First-principles data

compound & space group & case & functional & theoretical smallest direct gap [eV] \\
\hline
Ga2Cu2STe3 & No. 5 & +2% biaxial strain in the (001) plane & LDA & 0.147 \\
Ca4PCl5 & No. 12 & +2% uniaxial strain along [100] & DD-PBE0 & 3.923 \\